HfIrSn (space group F-43m), (110) surface, 6.7 Å film by HSE06 (remark: doubtful: it includes the strain energy of another functional's geometry) → γ_surf 1.7 J m-2
Cu3Ni (001) (space group No. 59), 17.2 Å film by MACE-MPA-0 (machine-learned potential) → γ_surf 1.4 J m-2
Al2VTi (100) (space group No. 139), 5.8 Å film by r2SCAN+SOC (remark: doubtful: the cells may be in different spin or electronic states, so their differences needn't come from the stated change) → γ_surf 1.8 J m-2
Ni4Pd2Co (11-20) (space group No. 160), 6.4 Å film by r2SCAN → γ_surf 1.9 J m-2
CsPO2H2 (space group Pnma), (010) surface, 9.9 Å film by r2SCAN → γ_surf 0.1 J m-2
GaTlSe2 (100) (space group No. 140), 8.0 Å film by r2SCAN → γ_surf 0.2 J m-2
AlLu2LaO6 (010) (space group No. 31), 11.1 Å film by PBEsol → γ_surf 0.8 J m-2
3R delafossite CuYO2 (10-10), 6.1 Å film by PET-MAD-S 1.6 (machine-learned potential) → γ_surf 1.7 J m-2